DFT results

## In4Al2P3SbAs2 (space group R3)
PET-OMAD-S (machine-learned potential) results
average volume per atom: 25.8 Å³ per atom

## TaNiRh (space group C2)
RPA@r2SCAN results
remark: doubtful: it includes the strain energy of another functional's geometry
excess enthalpy over a mechanical mixture of Immm TaRh₂ and Immm TaNi₂: -47.45 meV/atom

## Ga₂Zn₇Sc₃ (space group C2/m), (100) slab, 4.2 Å thick film
r2SCAN meta-GGA results
remark: doubtful
density of states within about 0.2 eV of the Fermi energy: 0.617 states/eV per atom

## Al₃Ag₇ (space group P1̄)
r2SCAN meta-GGA results
remark: doubtful
density of states within about 0.2 eV of the Fermi energy: 0.225 states/eV per atom

## Zn₂Be₂STe₃ (space group P4̄m2), In_Be center, 1 in every 8 substituted
HSE06 hybrid DFT results
calculated largest energy gap near the Fermi level: 1.050 eV
calculated E_LUMO − E_HOMO: 0.000 eV

## Pt2Ni5 (space group C2/m), (100) surface, 11.9 Å film
HSE06 hybrid DFT results
remark: doubtful: it includes the strain energy of another functional's geometry
γ_surf: 1.82 J/m²

## IrNaK₂H₆ (space group Fm3̄m), (110) slab, 5.7 Å thick film
HSE06 hybrid DFT results
calculated E_g: 3.20 eV

## TlIr₂U₂ (space group P4/mbm)
HSE06 hybrid DFT results
density of states within about 0.4 eV of the Fermi energy: 0.609 states/eV per atom
electron spin polarization in an energy window around E_F: 23.12 %
largest atomic spin magnetic moment: 1.902 μ_B

## GaSe (space group Fm-3m)
AM05 results
remark: doubtful
density of states within about 0.4 eV of the Fermi energy: 0.361 states/eV per atom

## Ga₂In₄SbP₅ (space group C2)
r2SCAN meta-GGA results
electron band mass: 0.07 m_e

## NbK₃O₂S₂ (space group Fmm2), (110) slab, 13.7 Å thick film
HSE06 hybrid DFT results
calculated E_g: 3.86 eV

## 6H-Ta₂Ba₄O₉ (space group P6₃/m)
SOGGA11 results
remark: doubtful: it includes the strain energy of another functional's geometry
formation energy: -2.65 eV/atom

## Ti₆C₃O₂ (space group C2/m), (110) slab, 4.3 Å thick film
AM05 results
remark: doubtful: it includes the strain energy of another functional's geometry
γ_surf: 2.97 J/m²

## InSbS4 (space group P2/m), sheet, 2 layers
rev-vdW-DF2 results
valence band maximum below the vacuum level: 6.48 eV

## Pd₄PtMg (space group Cmmm), Bᵢ× center, supercell of 36 atoms
HSE06 hybrid DFT results
density of states within about 0.4 eV of the Fermi energy: 0.590 states/eV per atom

## In₃Sn₂Mg₁₉ (space group P1), distant dopant pair
r2SCAN+D3(BJ) results
density of states within about 0.4 eV of the Fermi energy: 0.377 states/eV per atom

## NbGe₂ (space group P6₄22), (0001) slab, 9.0 Å thick film
HSE06 hybrid DFT results
calculated E_g: 0.00 eV
experiment: bulk NbGe2 (CrSi2 type, P6222): band gap = 0 eV (metallic, no gap)

## PdSiS₃ (space group C2/m)
r2SCAN+rVV10 results
mean Pd–neighbor distance (4 nearest neighbors): 2.334 Å

## ScY₂Mg (space group P4mm), Mgᵢ× center, supercell of 32 atoms
r2SCAN+SOC results
density of states within about 0.4 eV of the Fermi energy: 1.231 states/eV per atom

## TaO₂ (space group P2₁/c)
GGA-PBEsol results
density of states within about 0.4 eV of the Fermi energy: 0.147 states/eV per atom

## Al₂CuNi (space group R3m), (112̄0) slab, 8.2 Å thick film
HSE06 hybrid DFT results
remark: doubtful: it includes the strain energy of another functional's geometry
γ_surf: 1.28 J/m²

## Al₇P₃As₄ (space group P1), Ge_As center (site 4 of 4), 1 in every 8 substituted
HSE06 hybrid DFT results
calculated largest energy gap near the Fermi level: 1.359 eV
calculated E_LUMO − E_HOMO: 0.000 eV

## CoFeSi (space group P6̄2m), (101̄0) slab, 20.3 Å thick film
HSE06 hybrid DFT results
remark: doubtful: it includes the strain energy of another functional's geometry
γ_surf: 2.31 J/m²

## Sn₂Mg₂Ba (space group P4/nmm), (100) slab, 7.3 Å thick film
GGA-PBEsol results
WF: 3.61 eV

## CaTaNO2 (space group I4/mcm), (100) surface, 10.9 Å film
r2SCAN meta-GGA results
γ_surf: 1.29 J/m²

## Sn₅Ni₅NbZr₄ (space group R3m), Al_Sn center (site 5 of 5), 1 in every 15 substituted
r2SCAN meta-GGA results
a: 4.292 Å
c: 52.63 Å
avg. dopant–NN distance (4 neighbors): 2.590 Å
relative change in mean atomic volume: -0.525 %

## GaNb₆Ti₂B₇ (space group Cm), short dopant–dopant distance
HSE06 hybrid DFT results
density of states within about 0.4 eV of the Fermi energy: 0.231 states/eV per atom

## AlRbO₂ (space group I4̄2d), (110) slab, 7.9 Å thick film
HSE06 hybrid DFT results
γ_surf: 1.16 J/m²

## MoV₂Si (space group P4₂/mmc), Va_Si× center, supercell of 32 atoms
r2SCAN+D3(BJ)-ATM results
remark: doubtful: the average over energy may be far from the value at the Fermi level itself, and can even change the other way
density of states within about 0.4 eV of the Fermi energy: 0.876 states/eV per atom

## Zn₄ScLa₃ (space group P4/mmm), (110) slab, 9.8 Å thick film
HSE06 hybrid DFT results
density of states within about 0.2 eV of the Fermi energy: 0.909 states/eV per atom

## CuAgLa₂ (space group Pmn2₁)
HSE06 hybrid DFT results
calculated E_g: 0.00 eV

## ordered Ge₀.₈Si₀.₂ (space group C2/m), (100) slab, hydrogen-terminated film, 5.7 Å thick
HSE06@PBE results
electron affinity χ: 2.92 eV